Compound, Space group, System, Method, Result, experimental value
TaVO5 (tantalum vanadium oxide), Pnma, "Ti_V, sublattice concentration 1/4", r2SCAN meta-GGA, unit cell dimension a 11.98 angstrom; cell parameter along the b axis 5.577 angstrom; c 7.018 angstrom; average distance from the dopant site to its 4 nearest neighbors 1.801 angstrom; change in cell volume per atom 1.358 %, -
WGe2SiO8, Immm, "N substituting for O (next to 2 Ge and 1 W), 6.25% N", GGA-PBE, unit cell dimension a 5.909 angstrom; cell parameter along the b axis 6.318 angstrom; c 6.385 angstrom; average distance from the dopant site to its 3 nearest neighbors 1.890 angstrom; change in cell volume per atom -0.057 %, -
ordered Mg0.5Zn0.5S0.5Se0.5, R3m, -, GGA-PBEsol, unit cell dimension a 3.984 angstrom; c 39.27 angstrom; ρ_calc 3.704 g/cm³; average nearest-neighbor distance 2.406 angstrom; minimum atomic pair distance r_min 2.324 angstrom, -
Fe-Co-Ni compound Fe6Co5Ni, Pmmm, "Cu_Fe (next to 6 Co and 2 Ni), Cu doping level: 16.7%", GGA-PBEsol, unit cell dimension a 2.803 angstrom; cell parameter along the b axis 5.594 angstrom; c 8.385 angstrom; average distance from the dopant site to its 8 nearest neighbors 2.459 angstrom; change in cell volume per atom -0.252 %, -
ordered Ga0.75Al0.25Sb0.5As0.5, Pmm2, -, r2SCAN meta-GGA, unit cell dimension a 4.188 angstrom; cell parameter along the b axis 8.376 angstrom; c 11.78 angstrom, -
TiRuO4 (titanium ruthenium oxide), Cmmm, -, GGA-PBEsol, unit cell dimension a 6.442 angstrom; cell parameter along the b axis 6.467 angstrom; c 3.007 angstrom; ρ_calc 5.646 g/cm³; average nearest-neighbor distance 1.953 angstrom; minimum atomic pair distance r_min 1.952 angstrom, -
hcp Ni, P63/mmc, -, GGA-PBEsol, unit cell dimension a 2.445 angstrom; c 4.021 angstrom, "a = 2.5, c = 4.09 Å (hexagonal, condensed from nickel vapour)"
Ba2SnTiO6, Amm2, "As substituting for O (next to 1 Ti), 1 in 18", GGA-PBEsol, unit cell dimension a 8.059 angstrom; cell parameter along the b axis 5.941 angstrom; c 5.923 angstrom; mean nearest-neighbor distance dNN of the dopant site 2.424 angstrom; change in cell volume per atom 5.613 %, -
Hf3Zr2C2N3, R3m, "Ta substituting for Zr (next to 6 N), 16.7% Ta", GGA-PBE, unit cell dimension a 3.253 angstrom; c 39.71 angstrom; average distance from the dopant site to its 6 nearest neighbors 2.279 angstrom; change in cell volume per atom -0.883 %, -
ordered W0.5Mo0.5Te2, P-6m2, "vanadium at the W position, sublattice concentration 1/4", rev-vdW-DF2, unit cell dimension a 3.544 angstrom; c 13.94 angstrom; average distance from the dopant site to its 6 nearest neighbors 2.691 angstrom; change in cell volume per atom -0.595 %, -
Sc2InN3 (scandium indium nitride), I4/mmm, -, DFT-LDA, unit cell dimension a 3.175 angstrom; c 13.58 angstrom; ρ_calc 5.987 g/cm³; average nearest-neighbor distance 2.199 angstrom; average distance d_avg from In to the 6 nearest atoms 2.274 angstrom, -
ordered In0.5Al0.5N, Cm, -, r2SCAN meta-GGA, unit cell dimension a 12.19 angstrom; cell parameter along the b axis 3.306 angstrom; c 7.921 angstrom, -